Compound	Space group	Case	Method	Result
hafnium titanium carbide HfTi$_{4}$C$_{5}$	R$\bar{3}$m, No. 166	-	GAM	density of electronic states g(E) within roughly 0.4 eV on either side of the Fermi level 0.175 states/eV per atom
ZrTiPd$_{14}$ intermetallic	P4/mmm, No. 123	-	r²SCAN	density of electronic states g(E) within roughly 0.4 eV on either side of the Fermi level 0.893 states/eV per atom
hafnium zirconium carbide HfZr$_{5}$C$_{5}$	P$\bar{1}$, No. 2	neutral carbon vacancy ($\mathrm{V_{C}}$) (site 2 of 3), 33 atoms per supercell	GGA-PBEsol	density of electronic states g(E) within roughly 0.4 eV on either side of the Fermi level 0.347 states/eV per atom
Ca$_{3}$Mg$_{7}$Zn$_{4}$ intermetallic	C2/m, No. 12	indium-on-magnesium substitution ($\mathrm{In_{Mg}}$) (3-fold site), 1 of 21 replaced	PBEsol+D3(BJ)	density of electronic states g(E) within roughly 0.4 eV on either side of the Fermi level 0.551 states/eV per atom
Mg$_{4}$Au$_{5}$Cu intermetallic	P4/mmm, No. 123	manganese-on-magnesium substitution ($\mathrm{Mn_{Mg}}$) (14-fold site), x_Mn = 12.5%	SOGGA	density of electronic states g(E) within roughly 0.4 eV on either side of the Fermi level 0.309 states/eV per atom; spin polarization near the Fermi level -11.03 %; net μ$_{spin}$ per cell 4.128 Bohr magnetons; largest local spin magnetic moment μ$_{spin}$ 3.890 Bohr magnetons
MgCu$_{2}$Zn$_{4}$ intermetallic	I4/mmm, No. 139	indium-on-magnesium substitution ($\mathrm{In_{Mg}}$), 1 of 4 replaced	r2SCAN+rVV10	density of electronic states g(E) within roughly 0.4 eV on either side of the Fermi level 0.286 states/eV per atom
MoAl$_{5}$ intermetallic	R$\bar{3}$c, No. 167	gallium-on-aluminum substitution ($\mathrm{Ga_{Al}}$) (next to 9 Al and 3 Mo), 1 of 40 replaced	HSE	density of electronic states g(E) within roughly 0.4 eV on either side of the Fermi level 0.207 states/eV per atom
Ta5CdS12	P-62m	close pair	HISS	density of electronic states g(E) within roughly 0.4 eV on either side of the Fermi level 0.420 states/eV per atom
technetium bromide TcBr$_{3}$	Pmmn, No. 59	neutral technetium vacancy ($\mathrm{V_{Tc}}$), 32 atoms per supercell	rVV10	density of electronic states g(E) within roughly 0.4 eV on either side of the Fermi level 1.028 states/eV per atom
MnPd$_{6}$Bi intermetallic	P4/mmm, No. 123	-	r²SCAN	density of electronic states g(E) within roughly 0.4 eV on either side of the Fermi level 0.592 states/eV per atom; spin polarization near the Fermi level -1.76 %; largest local spin magnetic moment μ$_{spin}$ 4.325 Bohr magnetons
tantalum tungsten molybdenum nitride Ta$_{2}$WMo$_{3}$N$_{4}$	P4mm, No. 99	-	SOGGA11	density of electronic states g(E) within roughly 0.4 eV on either side of the Fermi level 0.302 states/eV per atom
Pd$_{3}$Pt$_{3}$Ge$_{2}$Si	P$\bar{6}$, No. 174	gallium-on-silicon substitution ($\mathrm{Ga_{Si}}$), x_Ga = 25%	r²SCAN	density of electronic states g(E) within roughly 0.4 eV on either side of the Fermi level 0.242 states/eV per atom
Ag$_{5}$InSn intermetallic	C2/c, No. 15	aluminum-on-indium substitution ($\mathrm{Al_{In}}$), 1 of 4 replaced	DFT-LDA	density of electronic states g(E) within roughly 0.4 eV on either side of the Fermi level 0.261 states/eV per atom
YbOs2Si2	I4/mmm	-	GGA-PBEsol	density of electronic states g(E) within roughly 0.4 eV on either side of the Fermi level 0.501 states/eV per atom
YZr2N3	I4/mmm	P substituting for N (next to 1 Y and 5 Zr), 1 in 15	GAM	density of electronic states g(E) within roughly 0.4 eV on either side of the Fermi level 0.275 states/eV per atom
molybdenum tungsten oxide MoW$_{2}$O$_{8}$	Amm2, No. 38	nitrogen-on-oxygen substitution ($\mathrm{N_{O}}$) (site 2 of 6), x_N = 12.5%	HSEsol	density of electronic states g(E) within roughly 0.4 eV on either side of the Fermi level 0.101 states/eV per atom
Ta2NbWRu2	No. 65	neutral Nb-on-Ru antisite, 24 atoms per supercell	r2SCAN+SOC	density of electronic states g(E) within roughly 0.4 eV on either side of the Fermi level 0.472 states/eV per atom
Ta8Nb2C5	P-1	neutral Ta-on-Nb antisite, 30-atom cell	r2SCAN+SOC	density of electronic states g(E) within roughly 0.4 eV on either side of the Fermi level 0.242 states/eV per atom
niobium vanadium nitride NbVN$_{2}$	P$\bar{6}$m2, No. 187	-	GGA-PBEsol	density of electronic states g(E) within roughly 0.4 eV on either side of the Fermi level 0.355 states/eV per atom
MgY$_{4}$AuZn$_{2}$ intermetallic	R$\bar{3}$m, No. 166	-	r²SCAN	density of electronic states g(E) within roughly 0.4 eV on either side of the Fermi level 0.688 states/eV per atom
titanium bismuth nitride Ti$_{6}$Bi$_{2}$N	P$\bar{3}$m1, No. 164	neutral bismuth interstitial ($\mathrm{Bi_{i}}$), 27 atoms per supercell	GGA-PBEsol	density of electronic states g(E) within roughly 0.4 eV on either side of the Fermi level 0.834 states/eV per atom
HgCu$_{2}$GeSe$_{2}$Te$_{2}$	C2, No. 5	iodine-on-tellurium substitution ($\mathrm{I_{Te}}$), 1 of 8 replaced	optB88-vdW	density of electronic states g(E) within roughly 0.4 eV on either side of the Fermi level 0.168 states/eV per atom
Ta6Nb	R-3	neutral Nb vacancy, 35-atom cell	MS1	density of electronic states g(E) within roughly 0.4 eV on either side of the Fermi level 1.291 states/eV per atom
PdAuAg4	C2/m	-	GGA-PBEsol	density of electronic states g(E) within roughly 0.4 eV on either side of the Fermi level 0.290 states/eV per atom